Computed values

crystal	functional	remark	segregation energy from the Cu lattice interior, most stable bulk site as reference (negative = stable segregation) [eV]
hafnium diffusion along the Σ11 (113)[1-10] symmetric tilt grain boundary in face-centered cubic copper	r2SCAN meta-GGA	this method missed its lab check	-0.39